Computed values

MgGeAs2 (P-4m2) was studied in DFT-r2SCAN, where its formation enthalpy equals -0.30 eV atom⁻¹.